Calculated properties

At the PBEsol+D3 level, Cl2HgSb2Se2 in C2/m (remark: doubtful: it includes the strain energy of another functional's geometry) shows an enthalpy of formation of -0.4 eV atom⁻¹.
According to DFT-PBEsol, BCRb in P6_3/mmc has a DOS near E_F (about ±0.2 eV) of 0.077 states/eV per atom, an isotropic shear modulus μ (Hill approximation) of 96.53 GPa, a modulus of elasticity (Hill average) of 229.3 GPa, an elastic stiffness constant C11 of 379.0 GPa, an elastic stiffness constant C12 of 74.76 GPa and an elastic stiffness constant C13 of -0.85 GPa.
According to HSEsol+SOC, TaSe2 in R-3m (+2.25% shear strain between [1-100] and [11-20]) has a DOS near E_F (about ±0.2 eV) of 0.477 states/eV per atom and an average Fermi velocity of 5.687 10⁵ m/s.
At the DFT-r2SCAN level, CInNSi in P3m1 (remark: doubtful) shows a c-axis lattice thermal conductivity at 300 K of 93.89 W/(m·K).
At the SevenNet-l3i5 (machine-learned potential) level, AgNi7 in P4/mmm shows a lowest optical-branch frequency at the BZ center (negative for an imaginary mode) of 65.78 1/cm.
At the DFT-r2SCAN level, GaIn4NSb4 in R3m shows a mass per unit volume of 5.742 g/cm3, a ⟨d_NN⟩ of 2.581 Å, a lattice constant a of 4.363 Å, a unit-cell parameter c of 54.22 Å and a ⟨d⟩ from the N site to its 4 NNs of 2.452 Å.
According to optB88-vdW, Pd7V in I4/mmm (ε_[110] = +1%, uniaxial) has a DOS near E_F (about ±0.2 eV) of 0.999 states/eV per atom.
At the DFT (LDA) level, FeSb2 in I4/mcm shows a DOS near E_F (about ±0.2 eV) of 0.842 states/eV per atom, a spin polarization around the Fermi energy of -41.85 % and a largest atomic spin magnetic moment of 2.306 Bohr magnetons.
At the DFT-r2SCAN level, rhombohedral Al4C3 in R-3m (+1% biaxial strain in the (10-10) plane) shows a lowest optical-branch frequency at the BZ center (negative for an imaginary mode) of 177.0 1/cm, an average κ_L at 300 K of 25.62 W/(m·K), a κ_L perpendicular to c at 300 K of 26.38 W/(m·K), a c-axis lattice thermal conductivity at 300 K of 24.09 W/(m·K) and an isotropic average of the lattice thermal conductivity tensor at 300 K in the absence of isotopic disorder of 25.66 W/(m·K).
At the DFT-PBEsol level, Fe3Hf2Ru3Si3Ti in Imm2 shows a Debye temperature from elastic constants of 481.8 K.
At the vdW-DF2 level, Bi2Sn3Sb6 in R3m shows a mean atomic volume of 37 Å³ per atom.
At the DFT-r2SCAN level, CMgN2 in I-4m2 shows an ε(0) of 5.
At the HSE03 level, AgMg6Sn in P4/mmm shows a lowest optical-branch frequency at the BZ center (negative for an imaginary mode) of 63.07 1/cm.
According to DFT-PBEsol, Ag2BInS4 in I-4 (+2% biaxial strain parallel to (001)) (remark: doubtful) has an ε(0) of 11.
According to AM05, Ag2CaGeS4 in I222 has a mean atomic volume of 21 Å³ per atom.
At the DFT-r2SCAN level, Ti4Mo4C3N in I4mm (remark: without LO-TO splitting) shows a top zone-centre optical mode of 687 1/cm.